We ran HSE06 on La2AsBi(11-20) surface in R-3m (8.9 Å film) (remark: doubtful: it includes the strain energy of another functional's geometry) and found that its surface energy is 0.97 J/m2.
We ran HSE06 on Na2Li2SrP2(11-20) surface in R-3m (6.6 Å film) and found that its surface energy is 0.76 J/m2.
We ran PBEsol on Sc8Ta(001) surface in I4/mmm (6.7 Å film) and found that its surface energy is 1.34 J/m2.
When FePdP(100) surface in P4/nmm (7.2 Å film) is calculated with r²SCAN, the surface energy is 1.28 J/m2.
When LaIr2In2(100) surface in I4/mmm (6.4 Å film) is calculated with r²SCAN+SOC (remark: doubtful: it includes the strain energy of another functional's geometry), the surface energy is 1.21 J/m2.
When ordered Ba0.25Ca0.75Se(110) surface in P4/mmm (12.2 Å film) is calculated with PBEsol, the surface energy is 0.31 J/m2.
We ran PBEsol on TiTa(100) surface in Cmmm (6.9 Å film) and found that its surface energy is 2.25 J/m2.
When the (010) surface of InGaTe3 in Cc (19.2 Å film) is calculated with HSE12s (remark: doubtful: it includes the strain energy of another functional's geometry), the surface energy is 0.25 J/m2.
When Sr2Zn3As2O2(100) surface in I4/mmm (6.1 Å film) is calculated with r²SCAN, the surface energy is 1.00 J/m2.
We ran HSE06 on ScAuZnIn(110) surface in F-43m (11.7 Å film) (remark: doubtful: it includes the strain energy of another functional's geometry) and found that its surface energy is 0.91 J/m2.
We ran PET-OMAD-S (machine-learned potential) on RbAgHgTe2(100) surface in C2/m (20.6 Å film) and found that its surface energy is 0.15 J/m2.
When WAlO4(001) surface in P2_1/c (10.0 Å film) is calculated with PBEsol, the surface energy is 1.41 J/m2.